CsMnBr3 [P63/mmc]
functional: r2SCAN+U+rVV10
mean phonon frequency (Cs): 48 cm-1
mean phonon frequency (Mn): 144 cm-1
mean phonon frequency (Br): 97 cm-1

ZnCl2 [P42/nmc]
functional: r2SCAN+rVV10
mean phonon frequency (Zn): 150 cm-1
mean phonon frequency (Cl): 187 cm-1

KBrF4 [I4/mcm]
functional: r²SCAN
mean phonon frequency (K): 125 cm-1
mean phonon frequency (Br): 217 cm-1
mean phonon frequency (F): 240 cm-1

Al2Ge2O7 [C2/c]
functional: r²SCAN
mean phonon frequency (Al): 448 cm-1
mean phonon frequency (Ge): 307 cm-1
mean phonon frequency (O): 511 cm-1